Computed values

With HSE06@PBE, we obtain for Pb2BiTaO6 [Amm2] (-2.25% biaxial strain in the (001) plane) a calculated direct band gap of 2.475 eV.
In the lab, SiC (3C, F-43m) shows a Debye temperature of 1200 K (quoted as acoustic-phonon Debye temperature, approximate). In the lab, SiC (P63mc) shows a Poisson's ratio of 0.17 (ceramic, X-ray elastic constant from (2.0.15) plane, sintered, textured, X-ray diffraction under bending). In the lab, SiC (phase not stated) shows a longitudinal speed of sound of 11.94 km/s (ceramic, sintered, 3.16 g/cm3) and a transverse speed of sound of 7220 m/s (ceramic, sintered, high density plate, ultrasound). With DFT (r2SCAN), we obtain for B1 silicon carbide a ν<sub>VRH</sub> of 0.143, an isotropic aggregate V<sub>P</sub> of 12.05 km s⁻¹, a polycrystalline transverse sound velocity of 7.774 km s⁻¹ and a Debye temperature Θ<sub>D</sub> from the average sound velocity of 1261 K.
Calculations on tin monoxide [Pmn2<sub>1</sub>, No. 31] (-1% [001] uniaxial strain) with PBE+D3(BJ) (remark: doubtful) yield a length of lattice vector c of 3.873 Å.
With DFT (PBE), we obtain for NbTi [Pmm2, No. 25] a near-Fermi-level density of states (DOS, window half-width ≈ 0.2 eV) of 1.372 states/eV per atom.
With GFN1-xTB (tight binding), we obtain for In2Ga3AlN6 [Cm] (-1.2% biaxial strain in the (100) plane) a strain energy E<sub>s</sub> of 1.864 meV per atom and an average in-plane stress (σ<sub>xx</sub> + σ<sub>yy</sub>)/2 (tensile > 0) of -1.778 GPa.
Calculations on cubic BaZrO3 [Pm-3m] (+2.25% uniaxial strain along [001]) with DFT (PBE) yield an electron effective mass of 0.51 m_e.
Calculations on HfIn<sub>2</sub>MgSe<sub>4</sub> [P-3m1, No. 164] with DFT (PBEsol) yield a formation energy from the elements of -0.68 eV per atom.
With DFT (PBEsol), we obtain for AgBr<sub>2</sub>Cu [R3m, No. 160] (-2% [0001] uniaxial strain) a strain energy E<sub>s</sub> of 1.105 meV per atom and a σ<sub>uniaxial</sub> (tensile > 0) of -0.715 GPa.